First-principles data

HfRuN<sub>2</sub> (P4/mmm)
functional: PET-OMat-S (machine-learned potential)
bulk modulus B<sub>0</sub>: 263 GPa

ordered GaAs<sub>0.8</sub>Sb<sub>0.2</sub> (I-4m2)
functional: GFN1-xTB (tight binding)
Voigt–Reuss–Hill shear modulus: 27.00 GPa
VRH-averaged elastic modulus E: 69.78 GPa
C<sub>11</sub>: 97.66 GPa
C<sub>12</sub>: 26.78 GPa
C<sub>13</sub>: 43.22 GPa
C<sub>33</sub>: 81.69 GPa

NbMoS3Se (P3m1), at 3 GPa
functional: GFN1-xTB (tight binding)
atomic volume: 16.5 Å³/atom

Cd<sub>2</sub>HgZnSe<sub>4</sub> (Cm)
functional: PBEsol
atomic volume: 25.0 Å³/atom

EuRhGe (P213)
functional: PBE+U
total magnetic moment per atom: 2.38 μB per atom

InGaAl₂Sb₄ (#8)
functional: r²SCAN
CBM effective mass: 0.07 m0

antiperovskite Y<sub>3</sub>InC
functional: PBEsol
atomic volume: 23.0 Å³/atom

W4S5Se3 (Cm), +1% uniaxial strain along [001]
functional: PBE+D3(BJ)
maximum distance from W to its first-shell neighbors: 2.537 Å
⟨ε<sub>⊥</sub>⟩: -0.165 %

ordered Sn<sub>0.5</sub>Si<sub>0.5</sub>O<sub>2</sub> (F-43m), external pressure of 5 GPa
functional: PET-OMat-S (machine-learned potential)
remark: without LO-TO splitting
highest optical phonon frequency at Γ: 1140 1/cm

ordered ZrSe<sub>0.25</sub>Te<sub>1.75</sub> (P3m1)
functional: LDA
formation energy per atom: -0.85 eV atom⁻¹

SbFeO3 (R3c), spins alternating (0001) planes
functional: LDA
total magnetic moment per atom: 0.00 μB per atom

PtCu<sub>6</sub> (R-3m), external pressure of 10 GPa
functional: PET-OMAD-S (machine-learned potential)
atomic volume: 11.5 Å³/atom

LaBi (Fm-3m)
functional: RPBE
near-Fermi-level density of states (DOS, window half-width ≈ 0.2 eV): 0.124 states/eV per atom

GaAl<sub>2</sub>PAs<sub>2</sub> (P3m1), biaxial ε<sub>∥</sub> = +1.5%, (0001) plane
functional: WC
calculated minimum direct energy gap: 0.771 eV

NaGdTe<sub>2</sub> (Fd-3m)
functional: PBE+U
total magnetic moment per atom: 1.75 μB per atom

TiV<sub>2</sub>NbO<sub>8</sub> (Cmm2)
functional: PBEsol
near-Fermi-level density of states (DOS, window half-width ≈ 0.4 eV): 0.382 states/eV per atom
near-E<sub>F</sub> spin polarization: 85.56 %
maximum atom-resolved spin moment: 1.352 μB